| crystal | system | method | remark | thermochemical threshold Eth(0 K) [eV] |
|---|---|---|---|---|
| dissociation of an isolated SeHCl molecule into SeCl and H⁻ upon capture of a free electron | - | PBE0-D3(BJ)//ωB97X-D3(BJ) | not checked against measurements | 2.33 |
| gas-phase dissociative ionization e⁻ + HfCp → Hf + Cp⁺ + 2 e⁻ | - | B2GP-PLYP-D3(BJ)//ωB97X-D3(BJ) | not checked against measurements; spin-contaminated; an atom's spin-orbit lowering may be too small | 12.50 |
| dissociation of an isolated PI2 molecule into PI and I⁻ upon capture of a free electron | - | B2GP-PLYP-D3(BJ)//ωB97X-D3(BJ) | not checked against measurements | -0.91 |
| the gas-phase dissociative ionization e⁻ + HfCl2(OiPr) → HfCl(OiPr)⁺ + Cl + 2 e⁻ | - | PBE0-D3(BJ)//ωB97X-D3(BJ) | not checked against measurements | 11.75 |
| gas-phase dissociative ionization e⁻ + SiH3(NsBu2) → SiH2(NsBu2) + H⁺ + 2 e⁻ | - | r2SCAN-D4//ωB97X-D3(BJ) | not checked against measurements | 17.16 |
| CCl⁻ formation by electron attachment to gas-phase ClCN with loss of a neutral nitrogen atom | parent molecule: cyanogen chloride | CCSD(T)//ωB97X-D3(BJ) | not checked against measurements | 6.62 |
| the gas-phase dissociative electron attachment e⁻ + SbCl2(OMe) → SbCl2 + OCH3⁻ | - | ωB97M-V//ωB97X-D3(BJ) | not checked against measurements | 1.59 |
| gas-phase ion-pair formation e⁻ + ZrCl(OMe)2 → ZrCl(OMe)⁺ + OCH3⁻ + e⁻ | - | CCSD(T)//ωB97X-D3(BJ) | not checked against measurements | 10.27 |
| gas-phase ion-pair formation e⁻ + HfCl3(dmp) → HfCl3⁻ + dmp⁺ (rearranged) + e⁻ | dmp: 3-dimethylaminopropyl | ωB97M-V//ωB97X-D3(BJ) | not checked against measurements | 7.81 |
| gas-phase electron-impact dissociative ionization e + Cd(OH)2 → Cd(OH)⁺ + OH + 2e | - | r2SCAN-D4//ωB97X-D3(BJ) | not checked against measurements | 11.83 |
| the gas-phase dissociative ionization e⁻ + Ga(OiPr) → Ga + OiPr⁺ (rearranged) + 2 e⁻ | - | r2SCAN-D4//ωB97X-D3(BJ) | not checked against measurements | 9.71 |
| gas-phase dissociative ionization e⁻ + Ru(CO)2(PMe3) → Ru(CO)(PMe3)⁺ + CO + 2 e⁻ | - | ωB97M-V//ωB97X-D3(BJ) | not checked against measurements; far from the other functionals | 7.48 |